Computed values

second transition state in the aqueous cleavage of the Si-N bond of Si(NH2)3-NHSi(OH)3 (a cluster model of silicon nitride) by F⁻, 3 further explicit waters, etchant at 1 mol/L, associative path; at this point: H transfer by ωB97M-V/SMD//B3LYP-D4 -> WBI of the Si–N bond to the leaving group 0.70, net atomic charge of the silicon centre from intrinsic atomic orbitals 1.73 e, leaving N atom charge (IAO) -1.20 e
second intermediate for Si-N bond breaking in Si3N4 wet etching by aqueous HF (cluster model Si(NHSiH3)F2-NHSiH3), 3 further explicit waters, etchant at 1 mol/L, associative path; at this point: adduct by ωB97M-V/SMD//B3LYP-D4 -> WBI of the Si–N bond to the leaving group 0.45, net atomic charge of the silicon centre from intrinsic atomic orbitals 1.94 e, leaving N atom charge (IAO) -0.95 e
the third transition state in the aqueous cleavage of the Si-N bond of SiF3-N(SiH3)2 (a cluster model of silicon nitride) by OH⁻, 3 further explicit waters, etchant at 1 mol/L, associative path; at this point: Si-N breaks and 2 H transfers by ωB97M-V/SMD//B3LYP-D4 -> WBI of the Si–N bond to the leaving group 0.46, net atomic charge of the silicon centre from intrinsic atomic orbitals 1.91 e, leaving N atom charge (IAO) -1.20 e
first transition state in the aqueous cleavage of the Si-N bond of SiH(OH)2-NHSiH3 (a cluster model of silicon nitride) by F⁻, 3 further explicit waters, etchant at 1 mol/L, associative path; at this point: Si-F forms by ωB97M-V/SMD//B3LYP-D4 -> WBI of the Si–N bond to the leaving group 0.78, net atomic charge of the silicon centre from intrinsic atomic orbitals 1.64 e, leaving N atom charge (IAO) -1.20 e, Wiberg bond index of the forming Si–F bond 0.13
fourth transition state in the aqueous cleavage of the Si-N bond of Si(NH2)2F-NHSiH3 (a cluster model of silicon nitride) by water, 3 further explicit waters, in pure water, associative path; at this point: H transfer by ωB97M-V/SMD//B3LYP-D4 -> WBI of the Si–N bond to the leaving group 0.43, net atomic charge of the silicon centre from intrinsic atomic orbitals 1.81 e, leaving N atom charge (IAO) -0.94 e
third transition state in the aqueous cleavage of the Si-N bond of Si(NH2)3-N(SiH3)2 (a cluster model of silicon nitride) by water (helped by NH4⁺), 3 further explicit waters, etchant at 1 mol/L, associative path; at this point: Si-O forms by ωB97M-V/SMD//B3LYP-D4 -> WBI of the Si–N bond to the leaving group 0.65, net atomic charge of the silicon centre from intrinsic atomic orbitals 1.71 e, leaving N atom charge (IAO) -1.33 e, Wiberg bond index of the forming Si–O bond 0.20
first transition state for Si-N bond cleavage in the silicon nitride cluster model Si(NH2)2F-N(SiH3)2 by H3PO4 in water, 3 further explicit waters, etchant at 1 mol/L, associative path; at this point: Si-O forms by ωB97M-V/SMD//B3LYP-D4 -> WBI of the Si–N bond to the leaving group 0.77, net atomic charge of the silicon centre from intrinsic atomic orbitals 1.83 e, leaving N atom charge (IAO) -1.33 e, Wiberg bond index of the forming Si–O bond 0.16
second transition state of the Si-N bond-breaking wet-etch reaction of Si(OH)F2-NHSiH3 (SiN_x cluster model) with aqueous HF2⁻, 3 further explicit waters, etchant at 1 mol/L, associative path; at this point: H transfer by ωB97M-V/SMD//B3LYP-D4 -> WBI of the Si–N bond to the leaving group 0.62, net atomic charge of the silicon centre from intrinsic atomic orbitals 1.98 e, leaving N atom charge (IAO) -1.09 e